With PBEsol+D3, we obtain for an ultrathin sheet of SnHgSe₂ a calculated direct band gap of 0.382 eV.

With HSEsol, we obtain for a sheet of GaSe (two layers, parallel, Se over a deeper Se) a calculated direct band gap of 2.214 eV.